First-principles data

PBEsol on r²SCAN geometries predicts that one impact of a neutral 50 eV Ar atom on hydroxylated monoclinic HfO2(-111), with 2.3 terminal OH and 2.3 bridging OH per nm², after 3.1 exchanges per nm² of OH for Cl (incident along the normal, aimed at a point 0.1 Å from the highest Hf atom, on a line that passes 1.87 Å from O at the top and 0.10 Å from Hf 1.0 Å below the top, slab at 0 K, at the moment of the greatest force on the projectile) (remark: not checked against measurements; the pseudopotentials make the closest collision's repulsion too high; one trajectory, not a mean) has an E$_{pot}$ − E$_{pot}$(slab at rest, projectile at ∞) of 39.40 eV.
r²SCAN+rVV10 on r²SCAN geometries predicts that one impact of a neutral 5 eV F atom on bare Si(100)-p(2×2) surface with asymmetric dimers (incident along the normal, aimed at a point 0.1 Å from the highest Si atom, on a line that passes 0.10 Å from Si at the top and 1.82 Å from Si 1.4 Å below the top, slab at 0 K, at the moment of the greatest force on the projectile) (remark: not checked against measurements; one trajectory, not a mean) has an E$_{pot}$ − E$_{pot}$(slab at rest, projectile at ∞) of 1.43 eV.
PBEsol on r²SCAN geometries predicts that one impact of a neutral 50 eV Ar atom on α-quartz SiO2(0001) with 9.7 geminal silanols per nm², after 6.3 exchanges per nm² of OH for F (incident along the normal, on a line that passes 0.42 Å from F at the top and 1.70 Å from H 0.1 Å below the top, slab at 0 K, at the moment of the greatest force on the projectile) (remark: not checked against measurements; one trajectory, not a mean) has an E$_{pot}$ − E$_{pot}$(slab at rest, projectile at ∞) of 17.03 eV.
DFT-r2SCAN predicts that one impact of a neutral 50 eV Ar atom on pristine (100)-oriented Si$_{0.5}$Ge$_{0.5}$ surface with p(2×2)-ordered asymmetric dimers (incident along the normal, on a line that passes 0.68 Å from Ge 4.4 Å below the top and 1.25 Å from Si 5.8 Å below the top, slab at 0 K, at the moment of the greatest force on the projectile) (remark: not checked against measurements; one trajectory, not a mean) has an E$_{pot}$ − E$_{pot}$(slab at rest, projectile at ∞) of 32.65 eV.
PBEsol on r²SCAN geometries gives one impact of a neutral 25 eV Xe atom on MoS$_{2}$ (monolayer) (incident along the normal, aimed at a point 0.1 Å from the highest Mo atom, on a line that passes 1.77 Å from S at the top and 1.80 Å from S at the top, slab at 0 K, at the moment of the greatest force on the projectile) (remark: not checked against measurements; one trajectory, not a mean) an E$_{pot}$ − E$_{pot}$(slab at rest, projectile at ∞) of 9.64 eV.
RPBE on r²SCAN geometries gives one impact of a neutral 25 eV Ar atom on restructured form of amorphous Al$_{2}$O$_{3}$ with F (incident along the normal, aimed at a point 0.1 Å from the highest atom, which is F, on a line that passes 0.07 Å from F 1.3 Å above the top and 0.98 Å from Al at the top, slab at 0 K, at the moment of the greatest force on the projectile) (remark: not checked against measurements; one trajectory, not a mean; a learned potential made the glass) an E$_{pot}$ − E$_{pot}$(slab at rest, projectile at ∞) of 10.33 eV.
PBEsol on r²SCAN geometries gives one impact of a neutral 25 eV Ar atom on β-Si3N4(0001) with 6.0 OH and 6.0 NH per nm² (incident along the normal, aimed at a point 0.1 Å from the highest Si atom, on a line that passes 0.96 Å from O 1.2 Å above the top and 1.84 Å from H 1.1 Å above the top, slab at 0 K, at the moment of the greatest force on the projectile) (remark: not checked against measurements; one trajectory, not a mean) an E$_{pot}$ − E$_{pot}$(slab at rest, projectile at ∞) of 5.75 eV.